{"compound": "Na2AcBiSe4", "space_group": "P2/m", "system": "neutral sodium-on-bismuth antisite, 32-atom supercell", "method": "r2SCAN", "remark": "doubtful", "net magnetic moment of the simulation cell (spin only) [Bohr magnetons]": 0.000}
{"compound": "GeS2", "space_group": "I-42d", "system": "Be substituting for Ge, 1 in 10", "method": "SOGGA", "net magnetic moment of the simulation cell (spin only) [Bohr magnetons]": 1.999, "highest spin moment of any atom [Bohr magnetons]": 0.260}
{"compound": "RuAl2", "space_group": "I4/mmm", "system": "antimony dopant on a ruthenium site, site fraction 1/9", "method": "PBEsol+SOC", "remark": "doubtful: the moment doesn't fit the electron count, so bands are partly filled on this k-mesh", "net magnetic moment of the simulation cell (spin only) [Bohr magnetons]": 0.838, "highest spin moment of any atom [Bohr magnetons]": 0.152, "maximum magnitude of the site-projected orbital moment [Bohr magnetons]": 0.001}
{"compound": "SiO2", "space_group": "Cmc21", "system": "hydrogen dopant on an oxygen site (site 2 of 5), site fraction 1/16", "method": "vdW-DF-C09", "net magnetic moment of the simulation cell (spin only) [Bohr magnetons]": 1, "highest spin moment of any atom [Bohr magnetons]": 0.308}
{"compound": "VHf3TaS10", "space_group": "P3m1", "system": "neutral hafnium self-interstitial, 45-atom supercell", "method": "rVV10", "remark": "doubtful", "net magnetic moment of the simulation cell (spin only) [Bohr magnetons]": 3.32}
{"compound": "vacancy-ordered double perovskite K2TiCl6", "system": "neutral copper in an interstitial position, 36-atom supercell", "method": "TASK", "net magnetic moment of the simulation cell (spin only) [Bohr magnetons]": 1, "highest spin moment of any atom [Bohr magnetons]": 0.309}
{"compound": "Al3AsSb2", "space_group": "P63mc", "system": "neutral antimony self-interstitial, 48-atom supercell", "method": "PBEsol", "remark": "doubtful", "net magnetic moment of the simulation cell (spin only) [Bohr magnetons]": 0.100, "highest spin moment of any atom [Bohr magnetons]": 0.010}
{"compound": "Ag3PSe4", "space_group": "P-43n", "system": "neutral phosphorus-site vacancy, 32-atom supercell", "method": "PBEsol+SOC", "remark": "doubtful: the moment doesn't fit the electron count, so bands are partly filled on this k-mesh", "net magnetic moment of the simulation cell (spin only) [Bohr magnetons]": 1.286, "highest spin moment of any atom [Bohr magnetons]": 0.138, "maximum magnitude of the site-projected orbital moment [Bohr magnetons]": 0.002}
{"compound": "Cu3NbS2Te2", "space_group": "Cmm2", "system": "neutral Nb vacancy, 32-atom cell", "method": "Hartree-Fock", "net magnetic moment of the simulation cell (spin only) [Bohr magnetons]": 3, "highest spin moment of any atom [Bohr magnetons]": 0.604}
{"compound": "Zr2TiMnS6", "space_group": "R3", "system": "cadmium dopant on a manganese site, site fraction 1/4", "method": "HSEsol", "remark": "doubtful", "net magnetic moment of the simulation cell (spin only) [Bohr magnetons]": 9.008, "highest spin moment of any atom [Bohr magnetons]": 4.295}
{"compound": "AgC4N3", "space_group": "Ima2", "system": "mercury dopant on a silver site, site fraction 1/4", "method": "rVV10", "remark": "doubtful", "net magnetic moment of the simulation cell (spin only) [Bohr magnetons]": 0.333, "highest spin moment of any atom [Bohr magnetons]": 0.099}
{"compound": "Rb2N3I", "space_group": "P4/mbm", "system": "selenium dopant on a nitrogen site (5-fold site), site fraction 1/12", "method": "TASK", "net magnetic moment of the simulation cell (spin only) [Bohr magnetons]": 0.999, "highest spin moment of any atom [Bohr magnetons]": 0.331}
{"compound": "CsCoC4O4", "space_group": "I-4", "system": "chlorine dopant on an oxygen site, site fraction 1/16", "method": "PBEsol", "net magnetic moment of the simulation cell (spin only) [Bohr magnetons]": 1, "highest spin moment of any atom [Bohr magnetons]": 0.340}
{"compound": "Ag2Al2STe3", "space_group": "C2", "system": "arsenic dopant on a sulfur site, site fraction 1/4", "method": "r2SCAN+D3(BJ)", "net magnetic moment of the simulation cell (spin only) [Bohr magnetons]": 0.999, "highest spin moment of any atom [Bohr magnetons]": 0.238}
{"compound": "LiCd2GaS4", "space_group": "I-42m", "system": "bismuth dopant on a cadmium site, site fraction 1/8", "method": "PBEsol", "remark": "doubtful: the moment doesn't fit the electron count, so bands are partly filled on this k-mesh", "net magnetic moment of the simulation cell (spin only) [Bohr magnetons]": 0.776, "highest spin moment of any atom [Bohr magnetons]": 0.180}
{"compound": "Na4MoN2O2", "space_group": "P-1", "system": "fluorine dopant on an oxygen site (4-fold site), site fraction 1/8", "method": "LDA", "net magnetic moment of the simulation cell (spin only) [Bohr magnetons]": 1, "highest spin moment of any atom [Bohr magnetons]": 0.514}
{"compound": "Cu3V2O8", "space_group": "P-1", "system": "zirconium dopant on a vanadium site, site fraction 1/4", "method": "r2SCAN+D3(BJ)-ATM", "net magnetic moment of the simulation cell (spin only) [Bohr magnetons]": 5, "highest spin moment of any atom [Bohr magnetons]": 0.694}
{"compound": "L21 Co2FeAl", "system": "germanium dopant on an aluminum site, site fraction 1/8", "method": "r2SCAN+rVV10", "net magnetic moment of the simulation cell (spin only) [Bohr magnetons]": 41.02, "highest spin moment of any atom [Bohr magnetons]": 2.971}
{"compound": "RbNaMg2Bi2", "space_group": "P4mm", "system": "lithium dopant on a magnesium site, site fraction 1/8", "method": "MGGAC", "remark": "doubtful", "net magnetic moment of the simulation cell (spin only) [Bohr magnetons]": 0.325, "highest spin moment of any atom [Bohr magnetons]": 0.057}
{"compound": "MgCdZn2O4", "space_group": "I-42m", "system": "neutral magnesium-site vacancy, 32-atom supercell", "method": "SCAN", "net magnetic moment of the simulation cell (spin only) [Bohr magnetons]": 2, "highest spin moment of any atom [Bohr magnetons]": 0.367}
{"compound": "MgAl2GeN4", "space_group": "I-42m", "system": "neutral Al vacancy, 40-atom cell", "method": "PBEsol", "net magnetic moment of the simulation cell (spin only) [Bohr magnetons]": 3, "highest spin moment of any atom [Bohr magnetons]": 0.470}
{"compound": "Mn5Si3", "space_group": "P63/mcm", "system": "copper dopant on a manganese site (15-fold site), site fraction 1/20", "method": "PBEsol", "remark": "doubtful: the cells may be in different spin or electronic states, so their differences needn't come from the stated change", "net magnetic moment of the simulation cell (spin only) [Bohr magnetons]": 5.115}
{"compound": "Cd2Sn2As3Sb", "space_group": "C2", "system": "neutral tin-on-antimony antisite, 32-atom supercell", "method": "AM05", "remark": "doubtful", "net magnetic moment of the simulation cell (spin only) [Bohr magnetons]": 0.002, "highest spin moment of any atom [Bohr magnetons]": 0.000}
{"compound": "Na2SnF6", "space_group": "P-31m", "system": "Hg substituting for Na, 1 in 6", "method": "r2SCAN", "net magnetic moment of the simulation cell (spin only) [Bohr magnetons]": 1, "highest spin moment of any atom [Bohr magnetons]": 0.357}